First-principles data

Crystal & Space group & System & Method & Result & measured \\
\hline
LiMgCd2 & I4/mmm & - & DFT-PBE & magnetic moment 0.0 μB/atom & - \\
NbPS & Immm & - & r2SCAN+rVV10 & magnetic moment 0.0 μB/atom & - \\
TiO$_{2}$-II & Pbcn & temperature: 300 & Boltzmann equation in PET-MAD (on a structure that the potential relaxed and DFT didn't) & mean lattice thermal conductivity at 300 K by the Boltzmann equation in a learned potential 6.60 W/(m K); lattice thermal conductivity in its best direction at 300 K by the Boltzmann equation in a learned potential 7.80 W/(m K); lattice thermal conductivity in its worst direction at 300 K by the Boltzmann equation in a learned potential 5.20 W/(m K); ratio of the best direction's lattice thermal conductivity to the worst's at 300 K by the Boltzmann equation in a learned potential 1.52; mean lattice thermal conductivity with one isotope of each element at 300 K by the Boltzmann equation in a learned potential 6.60 W/(m K); mean width of the phonons, as a share of their frequency, at 300 K by the Boltzmann equation in a learned potential 3.3 % & TiO2 (phase not stated): thermal conductivity = 8.4 W/(m K) (298 K) \\
Li$_{2}$InPb$_{2}$ & I4/mmm & - & linear response in PBEsol & electron-phonon coupling λ 0.84 & - \\